With r2SCAN+rVV10, we obtain for the Ruddlesden-Popper phase Ca₃Hf₂O₇ (stress-free, space group Cmc21, the ideal Ruddlesden-Popper cell's axes a ≤ b) (remark: not checked against measurements) an average Hf polar off-centering along a of 0.036 angstrom, an avg. Hf polar shift ∥ b of 0.036 angstrom, an average polar shift of Hf in the c direction of 0.000 angstrom and a polarization estimated from nominal ionic charges of 13.9 μC/cm2. Calculations on perovskite SrHfO₃ with 2 substitutional La_Sr and 1 V_Sr in 8 formula units (lowest arrangement found, stress-free, space group Pm, pseudocubic axes a ≤ b ≤ c) with r2SCAN+rVV10 (remark: not checked against measurements; includes local shifts around the defects) yield an average Hf polar off-centering along a of 0.000 angstrom, an avg. Hf polar shift ∥ b of 0.007 angstrom, an average polar shift of Hf in the c direction of 0.010 angstrom and a polarization estimated from nominal ionic charges of 2.9 μC/cm2. Calculations on a perovskite SrHfO₃ supercell of 8 formula units with 1 Hf replaced by Sc and 1 H added interstitially (lowest arrangement found, stress-free, space group P1, pseudocubic axes a ≤ b ≤ c) with LDA (remark: not checked against measurements; includes local shifts around the defects) yield an average Hf polar off-centering along a of 0.009 angstrom, an avg. Hf polar shift ∥ b of 0.003 angstrom, an average polar shift of Hf in the c direction of 0.014 angstrom and a polarization estimated from nominal ionic charges of 2.5 μC/cm2. With LDA, we obtain for Sc-substituted SrHfO₃ perovskite (2 Sc replacing Hf, 1 O vacancy, 8-f.u. cell) (lowest arrangement found, stress-free, space group Pm, pseudocubic axes a ≤ b ≤ c) (remark: not checked against measurements; includes local shifts around the defects) an average Hf polar off-centering along a of 0.000 angstrom, an avg. Hf polar shift ∥ b of 0.022 angstrom, an average polar shift of Hf in the c direction of 0.017 angstrom and a polarization estimated from nominal ionic charges of 2.4 μC/cm2.